We ran r2SCAN on the Ag2RuSc3 (110) surface (space group P4/mmm, No. 123) (slab thickness = 9.2 Å) and found that its mean nearest-neighbour (NN) spacing is 2.778 Å, its film thickness (nucleus to nucleus) is 7.064 Å and its min. internuclear distance is 2.609 Å.

When Sn2S3Te (space group P3m1) is calculated with SCAN, the density of states N(E) averaged over approximately EF ± 0.4 eV is 0.204 states/eV per atom.

When a neutral vacancy on the Te sublattice (site 5 of 5) in Se3Te5Zn8 (space group Cm, No. 8) (32 atoms per supercell, pure elements as reference) is calculated with MACE-MPA-0+D3(BJ) (machine-learned potential), the formation energy E_f is 3.23 eV.

We ran r2SCAN+rVV10 on the (110) surface of CaLa2Ni2 (space group Cmmm) (12.1 Å film) and found that its surface energy per unit area is 1.02 J m⁻².